Simulation summary

With HSE06, we obtain for electron carriers in huntite-type ErAl3(BO3)4 a Seebeck coefficient at 900 K (doping 1e+18 per cm³) of -770 μV/K, a Seebeck coefficient at 900 K (doping 1e+19 per cm³) of -572 μV/K, a Seebeck coefficient at 900 K (doping 1e+20 per cm³) of -373 μV/K and a Seebeck coefficient at 900 K (doping 1e+21 per cm³) of -173 μV/K. Calculations on Hf2ZrPd4Sb4 [I-42m, tetragonal] (600 K) with r2SCAN yield a lattice thermal conductivity of 3.5 W/(m K), an isotopically pure lattice thermal conductivity of 3.5 W/(m K), a lattice thermal conductivity in 100 nm grains of 2.3 W/(m K), a lattice thermal diffusivity of 2.0 mm²/s, an isochoric heat capacity of 1.80 MJ/(m³ K) and a heat capacity weighted anharmonic linewidth percent of frequency of 1.3. Calculations on electron carriers in SrAlGeF [P4/nmm, tetragonal] with HSE06 + SOC yield a Seebeck coefficient at 900 K (doping 1e+18 per cm³) of 50 μV/K, a Seebeck coefficient at 900 K (doping 1e+19 per cm³) of 47 μV/K and a Seebeck coefficient at 900 K (doping 1e+20 per cm³) of 14 μV/K. With r2SCAN, we obtain for Mn3AlC [Pm-3m, cubic] a highest mode slope of 6.8 cm-1/GPa, a highest mode Gruneisen parameter of 1.18, a least Gruneisen parameter of modes from 50 cm-1 of 0.45 and a bulk modulus of 116 GPa. With r2SCAN + SOC, we obtain for holes in Ag2CdSiTe2Se2 [Fmm2] (remark: The undoped crystal's own electrons and holes change the coefficient by 10 μV/K or more up to 10¹⁸ per cm³ at 600 K and up to 10¹⁹ at 900 K, and the second set's often at heavier doping and lower temperature too. Those values, of which some even have their sign reversed, hang on the gap, and on giving electrons and holes the same relaxation time. r2SCAN usually makes a gap too narrow. HSE06 gives these bands a gap of 0.91 eV) a Seebeck coefficient at 900 K (doping 1e+18 per cm³) of -100 μV/K, a Seebeck coefficient at 900 K (doping 1e+19 per cm³) of 332 μV/K, a Seebeck coefficient at 900 K (doping 1e+20 per cm³) of 300 μV/K and a Seebeck coefficient at 900 K (doping 1e+21 per cm³) of 118 μV/K. Calculations on baddeleyite-type NbON [P21/c, monoclinic] with r2SCAN yield a static dielectric constant of 29.8. Calculations on Nb2Co7 [Fmmm, orthorhombic] (600 K) with r2SCAN yield a median free path (heat carriers) of 8.6 nm, a median speed (heat carriers) of 2.4 km/s and a median lifetime (heat carriers) of 3.7 ps. Calculations on CaGa2Se4 [Cccm, orthorhombic] with r2SCAN and r2SCAN+rVV10 yield a static dielectric constant of 11.7.